Computed values

Th2PtSnGe2 in Imm2 / r²SCAN+rVV10 / density: 10.86 g/cm³ / cohesive energy: 5.91 eV/atom / states at Fermi level: 0.25 per eV per atom
20 µm thick 3C-BN layer doped at 2 × 10¹⁵ cm⁻³ / PBE bands corrected to HSE06 with PBE electron-phonon scattering, in energy-diffusion and device equations / breakdown voltage: 6480 V
tantalum nickel germanide TaNiGe in Pnma / DFT-r2SCAN / density: 12.37 g/cm³ / energy above competing phases: -85 meV/atom / cohesive energy: 5.95 eV/atom / states at Fermi level: 0.45 per eV per atom
silver sulfide bromide in R3 / DFT-HSE06 / calculated least direct gap: 1.93 eV
rubidium radium hydride Rb<sub>2</sub>RaH<sub>4</sub> in I-42d, ion: H, by: vacancy, directions: 3 / PBEsol (on a learned potential's structures, which DFT didn't relax again where its forces were small, with any size correction from that potential's own relaxations) / migration barrier for H by vacancies in all three directions: 0.19 eV
MoGaAl4 in C2221, ion: H, by: interstitial, directions: 1 / a learned potential (on structures that it relaxed and DFT didn't) / migration barrier for interstitial H along the easiest path, by a learned potential: 0.55 eV
thallium copper gallium sulfide Tl<sub>2</sub>CuGaS<sub>3</sub> in Cm / HSE06+D3 / volume: 24 Å³ per atom
Li-Pt compound LiPt in Pm-3m, (3 1 0) slab / DFT-PBE / surface energy: 1.2 J/m²
LaYS2 in R-3m / DFT-r2SCAN / surface energy of the lowest termination of the easiest face: 0.65 J/m² / work function of the lowest termination of the easiest face: 2.20 eV
sodium nickel hydride Na<sub>2</sub>NiH<sub>6</sub> in Fm-3m / DFT-r2SCAN / density: 2.11 g/cm³ / energy above competing phases: -23 meV/atom / cohesive energy: 2.56 eV/atom
gadolinium oxybromide in R-3m / r²SCAN+rVV10 / formation energy: -3.2 eV per atom
niobium diphosphide in Cmc2<sub>1</sub> / DFT-r2SCAN / volume: 16 Å³ per atom
HfSn(PO<sub>4</sub>)<sub>2</sub> in C2/c / DFT-r2SCAN / volume: 15 Å³ per atom
GaN: GaN with 1 C, 1 O and 1 H added, and 2 Ga and 1 N removed, structure 49df2c / DFT-r2SCAN / energy from the start: -15.81 eV
Ba2Ca(BO3)2 in C2/m / DFT-PBE / magnetic moment: 0.0 μB per atom
zinc thorium nitride ZnTh<sub>2</sub>N<sub>2</sub> in I4/mmm / DFT-r2SCAN / calculated band gap: 0.0 eV
SnSe:Na (N_Na = 10^17.5 cm⁻³, T<sub>growth</sub> = 480 °C, anion share = 1) / r²SCAN (remark: in holes, at the solubility limit) / log10 of the doping limit per cm³: 20.35
SbO(PO<sub>4</sub>) in C2/c, (1 1 0) slab / band alignment in G0W0 (on r²SCAN's bands) / ionisation energy by G0W0: 12.95 eV / electron affinity by G0W0 at the most stable face: 6.81 eV
Zr-Ir-Zn compound Zr<sub>2</sub>Ir<sub>2</sub>Zn in Immm / DFT-r2SCAN / volume: 18 Å³ per atom
calcium cerium bismuth oxide CaCeBi<sub>2</sub>O<sub>6</sub> in P-1 / DFT-r2SCAN / energy above competing phases: 69 meV/atom
BeInF5 in Pnma / r²SCAN+rVV10, averaged at 300 K / mean hole mass: 8.30 mₑ
Pb4OF6 in P42/nmc / DFT-r2SCAN / formation energy: -2.3 eV per atom
chalcopyrite BeSiAs<sub>2</sub> in I-42d / DFT-r2SCAN / volume: 19 Å³ per atom
Cs2Ag2IBr3 in Pmma / PET-MAD corrected by r²SCAN+rVV10, by classical dynamics / activation energy of Ag's diffusion in the perfect crystal, in dynamics under a potential corrected by DFT: 0.12 eV / log tracer diffusion coefficient of Ag (or its upper limit) at 600 K in the perfect crystal: -4.78 log₁₀ of cm²/s / log10 of Ag's ionic conductivity (or its upper limit) at 600 K in the perfect crystal, in dynamics under a potential corrected by DFT: -0.28 S/cm
CsAs<sub>4</sub>O<sub>6</sub>I in P6/mmm / r²SCAN+rVV10 / density: 4.65 g/cm³ / energy above competing phases: -40 meV/atom / cohesive energy: 4.05 eV/atom
tetragonal cobalt(II) selenide in P4/nmm / DFT-r2SCAN / density: 5.92 g/cm³ / energy above competing phases: 94 meV/atom / cohesive energy: 3.84 eV/atom / states at Fermi level: 0.78 per eV per atom; vs experimental value: CoSe (P63/mmc): density = 7.65 g/cm³ (288 to 298 K), cohesive energy = 721 kJ/mol (heats of formation)
LaRhGe in P21/c, (100) surface / DFT-r2SCAN / work function: 2.9 eV
Si(001) slab with an extra 3 Cl, 1 P and 1 Si (config. 082105) / PBEsol / energy from the start: -1.78 eV
ScPo in P63/mmc, (11-20) surface / r²SCAN+rVV10 / surface energy: 0.8 J/m²
zirconium technetium gallium boride Zr<sub>3</sub>Tc<sub>2</sub>Ga<sub>3</sub>B in P6<sub>3</sub>/mcm / DFT-r2SCAN / density: 8.03 g/cm³ / energy above competing phases: 29 meV/atom / cohesive energy: 5.54 eV/atom / states at Fermi level: 0.40 per eV per atom
Nb-Cu-Sn compound Nb<sub>5</sub>CuSn<sub>3</sub> in P6<sub>3</sub>/mcm / DFT-r2SCAN / density: 8.90 g/cm³ / energy above competing phases: 3 meV/atom / cohesive energy: 5.27 eV/atom / states at Fermi level: 0.50 per eV per atom
La-Ru-Al compound La<sub>2</sub>Ru<sub>2</sub>Al in P4/mbm, (0 0 1) slab / DFT-r2SCAN / work function: 2.3 eV